According to r²SCAN, SrFeGe2 [P21/m] has a DOS(EF) of 0.46 per eV per atom. At the r²SCAN level, Sr2RhZn [Amm2] shows a DOS(EF) of 0.47 per eV per atom. According to r²SCAN, Ca2AgZn3Al4 [P-4m2] has a DOS(EF) of 0.36 per eV per atom. According to r²SCAN, NbV2W [P4/mmm] has a DOS(EF) of 1.15 per eV per atom. At the r²SCAN level, MgCu2-type PrFe2 shows a DOS(EF) of 0.89 per eV per atom. At the r²SCAN level, Sr2Ca3Au2 [C2/m] shows a DOS(EF) of 0.77 per eV per atom. According to r²SCAN, LaPd2In [P6_3/mmc] has a DOS(EF) of 0.49 per eV per atom. According to r²SCAN, Ca3LaGa2 [Pmc2_1] has a DOS(EF) of 0.85 per eV per atom. At the r²SCAN level, SrAgGa2Sn [Imm2] shows a DOS(EF) of 0.23 per eV per atom. According to r2SCAN+rVV10, Ca3GaBi3 [Pnma] has a DOS(EF) of 0.041 per eV per atom. According to r2SCAN+rVV10, Y3In3TiSe8 [R-3m] has a DOS(EF) of 0.071 per eV per atom. At the r²SCAN level, Y3ZnS2 [Immm] shows a DOS(EF) of 0.43 per eV per atom. According to r²SCAN, Ti10AuSb5 [I422] has a DOS(EF) of 0.64 per eV per atom. At the r²SCAN level, Y5ScAs6 [C2/m] shows a DOS(EF) of 0.083 per eV per atom. At the r²SCAN level, La2Pd4SnSi3 [P-4m2] shows a DOS(EF) of 0.56 per eV per atom. According to r²SCAN, Y2CoSi2 [C2/m] has a DOS(EF) of 0.53 per eV per atom. At the r²SCAN level, Sc4Ru2ZnGa [R-3m] shows a DOS(EF) of 0.55 per eV per atom. According to r²SCAN, La10Sn4N3 [I4/mmm] has a DOS(EF) of 0.66 per eV per atom. At the r²SCAN level, WCrAl [P3m1] shows a DOS(EF) of 0.087 per eV per atom. According to r²SCAN, CaFe4Ge6 [I-42m] has a DOS(EF) of 0.40 per eV per atom. At the r²SCAN level, AgGa2 [P-3m1] shows a DOS(EF) of 0.26 per eV per atom. At the r²SCAN level, CaAu2Al2 [P4/nmm] shows a DOS(EF) of 0.39 per eV per atom. According to r²SCAN, TiMoAs2 [P-3m1] has a DOS(EF) of 0.46 per eV per atom. According to r2SCAN+U, perovskite NdNiO3 [Pnma] has a DOS(EF) of 0.12 per eV per atom.